Simulation summary

We ran r2SCAN on hexagonal Au2 Bi1 Cd1 in No. 187 and found that its ρ is 12.56 g/cm^3 and its total density of states (TDOS) at E_F is 0.30 per eV per atom.
When orthorhombic Al1 Rh5 Zr2 in No. 55 is calculated with r2SCAN, the ρ is 9.85 g/cm^3, the signed distance to the hull of all other phases (positive above) is -51 meV/atom, the cohesive energy of the solid is 6.23 eV atom⁻¹ and the total density of states (TDOS) at E_F is 0.55 per eV per atom.
When monoclinic Hf1 K2 Mg1 O4 in No. 10 is calculated with r2SCAN, the ρ is 5.29 g/cm^3, the signed distance to the hull of all other phases (positive above) is 40 meV/atom and the cohesive energy of the solid is 5.39 eV atom⁻¹.
When Ca2Co12P7 in P-6 is calculated with r2SCAN, the ρ is 6.72 g/cm^3, the signed distance to the hull of all other phases (positive above) is -25 meV/atom, the cohesive energy of the solid is 4.66 eV atom⁻¹ and the total density of states (TDOS) at E_F is 0.23 per eV per atom.
When hexagonal Ga4 La1 Mg1 in No. 191 is calculated with r2SCAN, the ρ is 5.99 g/cm^3, the signed distance to the hull of all other phases (positive above) is 17 meV/atom, the cohesive energy of the solid is 3.33 eV atom⁻¹ and the total density of states (TDOS) at E_F is 0.29 per eV per atom.
We ran r2SCAN0 on monoclinic O28 Si7 Tc1 Y8 in No. 8 and found that its ρ is 4.20 g/cm^3 and its signed distance to the hull of all other phases (positive above) is 62 meV/atom.
When orthorhombic Ac1 Lu1 O3 in No. 62 is calculated with r2SCAN, the ρ is 9.75 g/cm^3, the signed distance to the hull of all other phases (positive above) is -40 meV/atom and the cohesive energy of the solid is 7.05 eV atom⁻¹.
When Cd2SiS4 in I-42m is calculated with r2SCAN, the ρ is 3.66 g/cm^3, the signed distance to the hull of all other phases (positive above) is -2 meV/atom and the cohesive energy of the solid is 3.45 eV atom⁻¹.
When LiIrGa2 in Fm-3m is calculated with r2SCAN, the ρ is 10.27 g/cm^3, the cohesive energy of the solid is 4.13 eV atom⁻¹ and the total density of states (TDOS) at E_F is 0.356 per eV per atom.
We ran r2SCAN+U on Ca3ScAlSi3O12 in Ia-3 and found that its ρ is 3.56 g/cm^3 and its signed distance to the hull of all other phases (positive above) is 11 meV/atom.
When Ba2Hf7O16 in R-3 is calculated with r2SCAN, the ρ is 9.14 g/cm^3, the signed distance to the hull of all other phases (positive above) is 46 meV/atom and the cohesive energy of the solid is 7.46 eV atom⁻¹.
We ran r2SCAN on tetragonal bismuth oxytelluride in No. 139 and found that its ρ is 9.43 g/cm^3, its signed distance to the hull of all other phases (positive above) is -7 meV/atom and its cohesive energy of the solid is 3.46 eV atom⁻¹.
We ran r2SCAN+rVV10 on rhombohedral Ge2 Se3 in No. 166 and found that its ρ is 5.74 g/cm^3, its signed distance to the hull of all other phases (positive above) is 75 meV/atom, its cohesive energy of the solid is 3.45 eV atom⁻¹ and its total density of states (TDOS) at E_F is 0.44 per eV per atom.
We ran r2SCAN on orthorhombic Ag2 Ge1 S2 Se1 in No. 36 and found that its ρ is 5.07 g/cm^3, its signed distance to the hull of all other phases (positive above) is 9 meV/atom and its cohesive energy of the solid is 3.29 eV atom⁻¹.
Experiment gives BaCu2SnS4 (trigonal, P31) a density of 4.616 g/cm³ (X-ray density from lattice parameters). When orthorhombic CBTS in No. 23 is calculated with r2SCAN, the ρ is 4.33 g/cm^3, the signed distance to the hull of all other phases (positive above) is 36 meV/atom and the cohesive energy of the solid is 4.03 eV atom⁻¹.
We ran r2SCAN+U on trigonal As2 Mn1 O6 in No. 162 and found that its ρ is 5.29 g/cm^3 and its signed distance to the hull of all other phases (positive above) is -57 meV/atom.
We ran HSEsol on cubic Hg27 O1 S26 in No. 216 and found that its ρ is 7.80 g/cm^3 and its signed distance to the hull of all other phases (positive above) is 34 meV/atom.
Experimentally, NiTe2 (P-3m1) has a density of 7.575 g/cm³ (melonite, X-ray density). When 1T-nickel ditelluride is calculated with optB86b-vdW, the ρ is 7.68 g/cm^3, the signed distance to the hull of all other phases (positive above) is -20 meV/atom and the total density of states (TDOS) at E_F is 0.57 per eV per atom.
Experiment gives F9 Nb1 Se1 (R3) a density of 3.15 g/cm³ (single crystal, X-ray density, X-ray diffraction). We ran r2SCAN+rVV10 on rhombohedral F9 Nb1 Se1 in No. 146 and found that its ρ is 3.52 g/cm^3, its signed distance to the hull of all other phases (positive above) is -13 meV/atom and its cohesive energy of the solid is 4.27 eV atom⁻¹.
We ran r2SCAN on BaAg3Si in P4/nmm and found that its ρ is 7.01 g/cm^3, its signed distance to the hull of all other phases (positive above) is 39 meV/atom, its cohesive energy of the solid is 3.30 eV atom⁻¹ and its total density of states (TDOS) at E_F is 0.43 per eV per atom.
When olivine-type LiScSiO4 is calculated with r2SCAN+rVV10, the ρ is 3.23 g/cm^3, the signed distance to the hull of all other phases (positive above) is -16 meV/atom and the cohesive energy of the solid is 6.40 eV atom⁻¹.
We ran r2SCAN on monoclinic N8 Sc3 Ti4 in No. 12 and found that its ρ is 4.52 g/cm^3, its signed distance to the hull of all other phases (positive above) is 91 meV/atom, its cohesive energy of the solid is 6.45 eV atom⁻¹ and its total density of states (TDOS) at E_F is 0.12 per eV per atom.
We ran r2SCAN on tetragonal ordered MgSn0.5Ge0.5P2 in No. 82 and found that its ρ is 3.21 g/cm^3, its signed distance to the hull of all other phases (positive above) is 7 meV/atom and its cohesive energy of the solid is 3.42 eV atom⁻¹.
Measurements on GaTe (monoclinic, C2/m) find a density of 5.44 g/cm³. We ran rev-vdW-DF2 on rhombohedral gallium telluride in No. 166 and found that its ρ is 5.31 g/cm^3 and its signed distance to the hull of all other phases (positive above) is 9 meV/atom.
We ran r2SCAN+rVV10 on TbCd2Sn in P4/mmm and found that its ρ is 8.96 g/cm^3, its signed distance to the hull of all other phases (positive above) is -35 meV/atom and its total density of states (TDOS) at E_F is 0.29 per eV per atom.
We ran r2SCAN on rhombohedral ordered Ga0.5Al1.5O3 in No. 148 and found that its ρ is 4.66 g/cm^3, its signed distance to the hull of all other phases (positive above) is 13 meV/atom and its cohesive energy of the solid is 6.06 eV atom⁻¹.
When quadruple perovskite TmCu3Mn4O12 in No. 204 is calculated with r2SCAN, the ρ is 6.82 g/cm^3, the signed distance to the hull of all other phases (positive above) is 10 meV/atom and the total density of states (TDOS) at E_F is 0.20 per eV per atom.
When monoclinic Ag2 Pb1 Se3 in No. 9 is calculated with r2SCAN+rVV10, the ρ is 6.61 g/cm^3, the signed distance to the hull of all other phases (positive above) is 146 meV/atom, the cohesive energy of the solid is 3.07 eV atom⁻¹ and the total density of states (TDOS) at E_F is 0.02 per eV per atom.
When monoclinic rubidium hexachloroantimonate(V) in No. 15 is calculated with r2SCAN+rVV10, the ρ is 3.18 g/cm^3, the signed distance to the hull of all other phases (positive above) is -84 meV/atom and the cohesive energy of the solid is 2.78 eV atom⁻¹.
When monoclinic Co1 Sc2 Si2 in No. 12 is calculated with PBEsol, the ρ is 4.35 g/cm^3, the signed distance to the hull of all other phases (positive above) is 4 meV/atom and the total density of states (TDOS) at E_F is 0.71 per eV per atom.
We ran r2SCAN+rVV10 on orthorhombic C6H7NBrCl in No. 29 and found that its ρ is 1.94 g/cm^3, its signed distance to the hull of all other phases (positive above) is 172 meV/atom and its cohesive energy of the solid is 4.56 eV atom⁻¹.
As measured, GdAl (Pm-3m) has a density of 5.937 g/cm³ (cubic, X-ray density). When B2 GdAl is calculated with r2SCAN, the ρ is 6.37 g/cm^3, the signed distance to the hull of all other phases (positive above) is 71 meV/atom, the cohesive energy of the solid is 4.21 eV atom⁻¹ and the total density of states (TDOS) at E_F is 0.20 per eV per atom.